[revPBE] rhombohedral W4Ti (R-3m, No. 166), (0001) surface, d_slab = 9.2 Å (remark: doubtful: it includes the strain energy of another functional's geometry): surface energy γ = 3.31 J/m^2
[SevenNet-0 (machine-learned potential)] L12 InLa3, (111) surface, d_slab = 11.7 Å: surface energy γ = 0.49 J/m^2
[PBEsol] rhombohedral ordered Na0.5Li0.5Cl (R-3m, No. 166), (11-20) surface, d_slab = 11.3 Å: surface energy γ = 0.32 J/m^2
[LDA] w-indium nitride, (10-10) surface, d_slab = 6.1 Å: surface energy γ = 1.43 J/m^2
[PBEsol] AgI (Fm-3m), (110) surface, 6.3 Å film: surface energy γ = 0.34 J/m^2
[MACE-MPA-0 (machine-learned potential)] PbCrO4 (Cmmm), (010) surface, 13.4 Å film: surface energy γ = 0.49 J/m^2
[PBE] Co3PdGe4 (C2/m), (100) surface, 11.6 Å film: surface energy γ = 1.73 J/m^2
[EAM (force field)] monoclinic Ag2Pd (C2/m, No. 12), (100) surface, d_slab = 8.5 Å: surface energy γ = 1.39 J/m^2
[r2SCAN] chalcopyrite BeSiAs2, (110) surface, d_slab = 7.5 Å: surface energy γ = 0.99 J/m^2
[WC] wurtzite mercury sulfide, (10-10) surface, d_slab = 14.4 Å: surface energy γ = 0.28 J/m^2
[r2SCAN] Hf3CN2 (I4/mmm), (110) surface, 4.6 Å film: surface energy γ = 1.85 J/m^2
[PBE] 2H-ScCuO2 (P63/mmc), (11-20) surface, 6.4 Å film (remark: doubtful: it includes the strain energy of another functional's geometry): surface energy γ = 0.96 J/m^2
[PBEsol] theta-aluminum oxide, (100) surface, d_slab = 5.8 Å (remark: doubtful: it includes the strain energy of another functional's geometry): surface energy γ = 0.75 J/m^2 [experiment: Al2O3 (phase not stated): mean surface energy 0.905 J/m² (polycrystal)]
[PET-MAD-S 1.6 (machine-learned potential)] orthorhombic palladium diselenide, (100) surface, d_slab = 9.5 Å: surface energy γ = 0.25 J/m^2
[PBE] scheelite-type BaWO4 (I41/a), (001) surface, 12.9 Å film: surface energy γ = 0.34 J/m^2
[LDA] orthorhombic LiGe2N3 (Cmc21, No. 36), (110) surface, d_slab = 14.3 Å (remark: doubtful: it includes the strain energy of another functional's geometry): surface energy γ = 1.69 J/m^2
[PBEsol] MgZn3O4 (Cm), (010) surface, 4.9 Å film: surface energy γ = 1.18 J/m^2
[LDA] trigonal VNbC (P3m1, No. 156), (11-20) surface, d_slab = 7.5 Å (remark: doubtful: it includes the strain energy of another functional's geometry): surface energy γ = 3.49 J/m^2
[PBEsol] tetragonal Al4NiPtCo2 (P4/mmm, No. 123), (110) surface, d_slab = 6.0 Å: surface energy γ = 2.06 J/m^2
[r2SCAN] Ga2Al3As5 (Cm), (11-20) surface, 4.0 Å film: surface energy γ = 0.64 J/m^2
[LDA] Cd3S2Se (P3m1), (11-20) surface, 8.5 Å film (remark: doubtful: it includes the strain energy of another functional's geometry): surface energy γ = 0.46 J/m^2
[SevenNet-0 (machine-learned potential)] tetragonal SmOCl (samarium oxychloride) (P4/nmm, No. 129), (100) surface, d_slab = 3.9 Å: surface energy γ = 0.40 J/m^2
[PBE] orthorhombic NbTa2CN2 (Amm2, No. 38), (010) surface, d_slab = 4.6 Å: surface energy γ = 3.19 J/m^2
[PET-OMat-S (machine-learned potential)] PtPdSi2 (P21/m), (010) surface, 3.6 Å film: surface energy γ = 1.10 J/m^2